Computed values

DFT (PBEsol) predicts that a neutral hydrogen interstitial (H$_\text{i}$) in monoclinic CdMnSe$_{2}$ [No. 8] (32-site supercell) has a net spin moment of the cell of 1 μB and a largest spin moment on one atom of 4.044 μB.
DFT (PBE) gives Sb substituting for Si in GeSiO4 [I-4] (1 in 5) a net spin moment of the cell of 1 μB and a largest spin moment on one atom of 0.168 μB.
PBE+D3(BJ) predicts that a neutral vacant gallium site (Va$_\text{Ga}$) (next to 1 Ga and 3 Se) in trigonal ordered GaSe$_{0.5}$S$_{0.5}$ [No. 164] (32-site supercell) (remark: doubtful: the moment doesn't fit the electron count, so bands are partly filled on this k-mesh) has a net spin moment of the cell of 0.778 μB and a largest spin moment on one atom of 0.122 μB.
DFT (PBEsol) gives an antimony dopant on a selenium site (Sb$_\text{Se}$) (site 2 of 2) in a sheet of Al$_{6}$Te$_{2}$SSe$_{3}$ (1/9 substitution) a net spin moment of the cell of 1 μB and a largest spin moment on one atom of 0.190 μB.
r2SCAN+rVV10 gives a neutral hafnium interstitial (Hf$_\text{i}$) in trigonal HfO$_{2}$ [No. 164] (27-site supercell) (remark: doubtful: the moment doesn't fit the electron count, so bands are partly filled on this k-mesh) a net spin moment of the cell of 1.77 μB and a largest spin moment on one atom of 0.171 μB.
r2SCAN meta-GGA gives a selenium dopant on a fluorine site (Se$_\text{F}$) (site 3 of 3) in orthorhombic InBF$_{4}$ [No. 62] (1/16 substitution) (remark: doubtful) a net spin moment of the cell of 0.500 μB and a largest spin moment on one atom of 0.186 μB.
DFT (PBE) gives a germanium dopant on a phosphorus site (Ge$_\text{P}$) in tetragonal SrZnPF [No. 129] (1/8 substitution) (remark: doubtful) a net spin moment of the cell of 0.333 μB and a largest spin moment on one atom of 0.050 μB.
WC predicts that a neutral vacant cadmium site (Va$_\text{Cd}$) in monoclinic CdSnO$_{3}$ [No. 12] (30-site supercell) has a net spin moment of the cell of 2 μB and a largest spin moment on one atom of 0.423 μB.
r2SCAN+D3(BJ) gives a bismuth dopant on a selenium site (Bi$_\text{Se}$) (site 3 of 4) in trigonal ordered WS$_{0.75}$SeTe$_{0.25}$ [No. 156] (1/12 substitution) a net spin moment of the cell of 1 μB and a largest spin moment on one atom of 0.176 μB.
PBE+D3(BJ) predicts that a germanium dopant on an indium site (Ge$_\text{In}$) (next to 1 In and 3 Se) in trigonal ordered In$_{0.75}$Ga$_{0.25}$Te$_{0.5}$Se$_{0.5}$ [No. 156] (1/12 substitution) (remark: doubtful: the moment doesn't fit the electron count, so bands are partly filled on this k-mesh) has a net spin moment of the cell of 0.555 μB and a largest spin moment on one atom of 0.057 μB.
DFT (PBEsol) gives a lead dopant on an aluminum site (Pb$_\text{Al}$) in AlN (+1% equibiaxial strain parallel to (0001), Pb doping level 2.78%) a net spin moment of the cell of 1 μB and a largest spin moment on one atom of 0.166 μB.
PBEsol+D3(BJ) gives a neutral Al vacancy in AlP [Imm2] (under -1% of biaxial strain in the (110) plane, 32-atom cell) (remark: doubtful: the moment doesn't fit the electron count, so bands are partly filled on this k-mesh) a net spin moment of the cell of 1.889 μB and a largest spin moment on one atom of 0.151 μB.
PBE+U gives a nitrogen dopant on an oxygen site (N$_\text{O}$) in cubic Ba$_{2}$MnMoO$_{6}$ [No. 225] (with 16.7% nitrogen) a net spin moment of the cell of 4 μB and a largest spin moment on one atom of 3.223 μB.
revTPSS predicts that a neutral vacant manganese site (Va$_\text{Mn}$) in trigonal MnSe [No. 164] (36-site supercell) (remark: doubtful: the moment doesn't fit the electron count, so bands are partly filled on this k-mesh) has a net spin moment of the cell of 4.432 μB and a largest spin moment on one atom of 3.960 μB.
LDA+U gives a neutral bromine interstitial (Br$_\text{i}$) in rhombohedral CrBr$_{3}$ (32-site supercell) a net spin moment of the cell of 23 μB and a largest spin moment on one atom of 3.005 μB.
DFT (PBE) predicts that a neutral vacant cobalt site (Va$_\text{Co}$) in rhombohedral Co$_{3}$Sn$_{2}$S$_{2}$ [No. 166] (28-site supercell) has a net spin moment of the cell of 0.998 μB and a largest spin moment on one atom of 0.181 μB.